CCSD(T)//ωB97X-D3(BJ) predicts that the gas-phase dissociative electron attachment e⁻ + InMe2F → InMe2⁻ + F (remark: not checked against measurements) has a thermodynamic threshold energy at 0 K of 3.94 eV.